First-principles data

Q: What does r²SCAN+SOC give for the (0001) face of MgSnP (R$\bar{3}$m) (film 9.1 angstroms in thickness)?
A: The ionization potential is 3.1 eV.

Task: estimate the HISS+SOC result for the (11$\bar{2}$0) face of KZrTe$_2$ (R3m) (film 8.1 angstroms in thickness).
Answer: ionization potential 3.5 eV